Formula	Space group	System	Theory	Remark	Result
monoclinic ZrO₂	P2₁/c	interstitial H atom, charge 0, spin 1/2, about C1 symmetry, nucleus: Zr with 7 O at 2.13 to 2.26 Å and 1 H at 2.36 Å, with the most spin	DD-PBE0 on HSE06 geometries	not checked against measurements; this charge is never the stable one	⁹¹Zr quadrupole coupling constant C_Q -13.4 MHz
HfZrO4	Pc	N on O's site next to a vacancy of O, polar orthorhombic phase, Hf and Zr in alternate (001) planes, charge 0, spin 1/2, on the O site with 1 Hf and 2 Zr at a mean 2.11 Å and the O site with 2 Hf and 2 Zr at a mean 2.19 Å, about C1 symmetry, nucleus: Zr with 5 O at 2.04 to 2.26 Å and 1 N at 2.07 Å, 3.93 Å from the atom with the most spin	HSE06	-	⁹¹Zr quadrupole coupling constant C_Q -43.0 MHz; EFG asymmetry parameter η 0.33; spin-up minus spin-down electron count in the atom's Voronoi cell 0.137 electrons; s-projected spin magnetization within the atom's PAW sphere 0.008 electrons; integrated p spin density inside the atomic PAW sphere 0.003 electrons; d-orbital spin population in the atom's PAW sphere 0.042 electrons
alpha-quartz SiO₂	-	complex of an O vacancy and a substitutional Zr impurity at the Si site, charge +1, spin 1/2, about C1 symmetry, nucleus: Zr with 3 O at 1.89 Å, part of the defect, 3.03 Å from the atom with the most spin	PBEsol on HSE06 geometries	this charge is never the stable one	⁹¹Zr quadrupole coupling constant C_Q -38.2 MHz; spin-up minus spin-down electron count in the atom's Voronoi cell 0.280 electrons